- pristine Cu(111), ordered monolayer of the phosphonic acid C6H7O3P (R-PO(OH)2 → RPO3* + H2, R = phenyl), 3.64 molecules/nm², 1 per cell: rev-vdW-DF2 (remark: this kind of calculation missed its lab check) height of the monolayer's topmost atom above that of the uncoated surface, excluding hydrogen atoms 6.6 Å
- pristine Au(111), ordered monolayer of the thiol C12H26S (R-SH → RS* + ½ H2, R = dodecyl), 4.58 molecules/nm², 1 per cell: rev-vdW-DF2 (remark: this kind of calculation missed its lab check; without the metal adatoms that real thiolates bind; without the herringbone reconstruction) height of the monolayer's topmost atom above that of the uncoated surface, excluding hydrogen atoms 14.2 Å
- clean (-111) surface of monoclinic HfO2, ordered monolayer of the phosphonic acid C6H7O3P (R-PO(OH)2 → RPO3H* + H*, R = phenyl, H* on a surface anion), 2.29 molecules/nm², 1 per cell: rev-vdW-DF2 (remark: this kind of calculation missed its lab check; protons moved, so the layer isn't quite the equation's product) height of the monolayer's topmost atom above that of the uncoated surface, excluding hydrogen atoms 5.9 Å
- OH-covered (0001) face of α-Al2O3 bearing 15.3 bridging OH groups per square nanometre, ordered monolayer of the aminosilane C16H21NSi (O-H* + R-SiMe2(NMe2) → O-SiMe2R* + HNMe2, R = biphenyl-4-yl), 3.41 molecules/nm², 2 per cell: rev-vdW-DF2 (remark: this kind of calculation missed its lab check; includes a rearrangement of the surface) height of the monolayer's topmost atom above that of the uncoated surface, excluding hydrogen atoms 11.3 Å
- bare Co(0001), ordered monolayer of the phosphonic acid C12H27O3P (R-PO(OH)2 → RPO3H* + ½ H2, R = dodecyl), 3.81 molecules per nm², 1 per cell: rev-vdW-DF2 (remark: this kind of calculation missed its lab check) height of the monolayer's topmost atom above that of the uncoated surface, excluding hydrogen atoms 12.7 Å
- bare TiN(100) surface, ordered monolayer of the thiol C4H10S (R-SH → RS* + ½ H2, R = butyl), 4.48 molecules/nm², 2 per cell: rev-vdW-DF2 (remark: this kind of calculation missed its lab check) height of the monolayer's topmost atom above that of the uncoated surface, excluding hydrogen atoms 6.0 Å
- bare Cu2O(111) surface, ordered monolayer of the alcohol C18H38O (R-OH → RO* + H*, R = octadecyl, H* on a surface anion), 3.23 molecules/nm², 1 per cell: rev-vdW-DF2 (remark: this kind of calculation missed its lab check; a non-stoichiometric surface may be more stable; protons moved, so the layer isn't quite the equation's product; includes a rearrangement of the surface) height of the monolayer's topmost atom above that of the uncoated surface, excluding hydrogen atoms 14.9 Å
- pristine Ir(111), ordered monolayer of the thiol C8H18S (R-SH → RS* + ½ H2, R = octyl), 5.24 molecules/nm², 1 per cell: rev-vdW-DF2 (remark: this kind of calculation missed its lab check) height of the monolayer's topmost atom above that of the uncoated surface, excluding hydrogen atoms 12.2 Å
- pristine (101) face of TiO2 in the anatase structure, ordered monolayer of the thiol C12H23F3S (R-SH → RS* + H*, R = 12,12,12-trifluorododecyl, H* on a surface anion), 2.58 molecules/nm², 1 per cell: rev-vdW-DF2 (remark: this kind of calculation missed its lab check; protons moved, so the layer isn't quite the equation's product) height of the monolayer's topmost atom above that of the uncoated surface, excluding hydrogen atoms 9.6 Å
- pristine W(110), ordered monolayer of the phosphonic acid C4H11O3P (R-PO(OH)2 → RPO3* + H2, R = butyl), 4.04 molecules/nm², 2 per cell: rev-vdW-DF2 (remark: this kind of calculation missed its lab check) height of the monolayer's topmost atom above that of the uncoated surface, excluding hydrogen atoms 7.2 Å
- clean (-111) surface of monoclinic ZrO2, ordered monolayer of the sulfonic acid C12H26O3S (R-SO3H → RSO3* + H*, R = dodecyl, H* on a surface anion), 4.51 molecules/nm², 2 per cell: rev-vdW-DF2 (remark: this kind of calculation missed its lab check) height of the monolayer's topmost atom above that of the uncoated surface, excluding hydrogen atoms 14.3 Å
- (0001) face of α-quartz (SiO2) carrying 9.7 geminal silanol groups per square nanometre, ordered monolayer of the aminosilane C22H49NSi (O-H* + R-SiMe2(NMe2) → O-SiMe2R* + HNMe2, R = octadecyl), 2.44 molecules/nm², 2 per cell: rev-vdW-DF2 (remark: this kind of calculation missed its lab check) height of the monolayer's topmost atom above that of the uncoated surface, excluding hydrogen atoms 13.0 Å